Calculated properties

Formula & Symmetry & Case & Functional & AMSET n-type PF_best/PF_worst at 300 K and the optimal doping for the best axis & Peak n-type ZT at 300 K with an assumed lattice thermal conductivity & Electron DP constant [eV] & ion-clamped dielectric constant passed to AMSET & ε$_{static}$ as supplied to AMSET \\
\hline
Y$_2$Ni$_2$O$_7$ & Fd-3m & temperature: 300, carriers: electrons, doping: 19 & r2SCAN+U & 1.0 & 0.57 & 1.7 & 10.5 & 19.3 \\